compound, symmetry, case, theory, surface energy γ [J m-2]
Ti-Nb-Ga compound TiNbGa, "P6_3/mmc, No. 194", (10-10) surface, r2SCAN, 2.40